Calculated properties

With r²SCAN, we obtain for P on N's site in beta-Si3N4 in P63/m (in its lowest form at each charge) (remark: not checked against measurements) a defect relaxation volume for q = 0 of 11.3 Å^3, a slope of the defect formation energy versus biaxial strain in the (001) plane (tensile positive) for charge state 0 of -254 meV/%, a strain sensitivity of the defect formation energy under [100] uniaxial tensile stress, signed minimum over orientations (q = 0) of -196 meV/% and a highest slope of formation energy vs. tensile strain among defect orientations, uniaxial stress along [100], charge 0 of 74 meV/%.
Calculations on off-center O on Si's site in RhSi in P213 with r²SCAN yield a ΔV_rel, 216-site supercell of 5.2 Å^3, a nearest defect atom–Si distance of 1.66 Å, a Δr(O), displacement of the defect atom from the site centre of 1.42 Å and a Bader net charge of the oxygen atom forming the defect of -1.34 e.
With r²SCAN, we obtain for copper at an interstitial site in monoclinic Ga2O3 (in the lowest form on its migration path) (remark: not checked against measurements) a relaxation volume (charge state +1, electron reservoir at the VBM) of 11.4 Å^3 and a ΔV_rel (q = +1, EF = EC) of 18.6 Å^3.
With HSE06, we obtain for boron at an interstitial site in AlN (in the lowest form on its migration path) (remark: not checked against measurements) a relaxation volume (charge state +3, electron reservoir at the VBM) of 8.6 Å^3 and a ΔV_rel (q = +3, EF = EC) of 29.6 Å^3.
Calculations on a vacancy of Ga next to interstitial H in wurtzite GaN in P63mc (in its lowest form at each charge) with DD-r2SCAN (remark: not checked against measurements) yield a relaxation volume (charge state -1, electron reservoir at the VBM) of 2.2 Å^3, a ΔV_rel (q = -1, EF = EC) of -3.9 Å^3, a biaxial strain coefficient of the formation energy ((001) plane, tensile strain positive) in charge state -1, Fermi energy at the valence-band maximum of -2 meV/%, a strain sensitivity of the defect formation energy under [100] uniaxial tensile stress, signed minimum over orientations (q = -1, Fermi level at VBM) of -4 meV/% and a maximum strain derivative of the defect formation energy over orientations, uniaxial tension along [100], charge state -1, Fermi level at the VBM of 5 meV/%.
Calculations on boron at the scandium position complexed with a vacancy on the scandium sublattice in cubic O3Sc2 in Ia-3, #206 (in the lowest form on its migration path) with HSE06 (remark: a rival form or path lies close; not checked against measurements) yield a relaxation volume (charge state -3, electron reservoir at the VBM) of 8.3 Å^3 and a ΔV_rel (q = -3, EF = EC) of 4.4 Å^3.
With r²SCAN, we obtain for silicon at the yttrium position complexed with hydrogen at an interstitial site in cubic O3Y2 (in its lowest form at each charge) (remark: not checked against measurements) a relaxation volume (charge state +2, electron reservoir at the VBM) of -9.2 Å^3, a ΔV_rel (q = +2, EF = EC) of -0.5 Å^3, a (dE_f/dε_∥)_min over orientations, (001) biaxial strain, tension positive, q = +2, EF = E_VBM of 42 meV/%, a maximum dE_f/dε over defect orientations for biaxial tensile strain in the (001) plane, q = +2, EF at the VBM of 119 meV/%, a strain sensitivity of the defect formation energy under [110] uniaxial tensile stress, signed minimum over orientations (q = +2, Fermi level at VBM) of 1 meV/% and a maximum strain derivative of the defect formation energy over orientations, uniaxial tension along [110], charge state +2, Fermi level at the VBM of 66 meV/%.
Calculations on S bound to a monovacancy in Cu in Fm-3m, #225 (S next to 12 Cu) with r²SCAN (remark: rough, from a coarse k-mesh) yield a relaxation volume ΔV_rel of 4.2 Å^3.